First-principles data

magnesium oxide (MgO) (Fm-3m), Ag(Mg), charge 0, spin 1/2, about D4h symmetry, nucleus: Mg with 6 O at 1.99 to 2.12 Å, 4.25 Å from the atom with the most spin, mean of 4 alike by HSE06 (remark: the isotropic part lacks core polarization) → ²⁵Mg Fermi contact term a_iso -0.71 MHz, anisotropic ²⁵Mg hyperfine coupling constant b (A∥ = a + 2b) -0.18 MHz
monoclinic hafnium oxide (P21/c), C(O)–Mg(Hf) center, charge -1, spin 1/2, on the O site with 3 Hf at a mean 2.08 Å, about C1 symmetry, nucleus: Mg with 6 O at 2.10 to 2.30 Å and 1 C at 2.34 Å, part of the defect, 2.34 Å from the atom with the most spin by DD-PBE0 on HSE06 geometries (remark: this charge is never the stable one; the isotropic part lacks core polarization) → ²⁵Mg Fermi contact term a_iso -0.73 MHz, anisotropic ²⁵Mg hyperfine coupling constant b (A∥ = a + 2b) -0.38 MHz